Computed values

epitaxial Ir strained to the in-plane lattice of Ag(110) was studied in r2SCAN+rVV10 (remark: this method missed its lab check on wetting; two layers have merged into one denser, buckled layer), where its energy per atom to add ML 3, referenced to strain-free bulk metal equals 0.74 eV.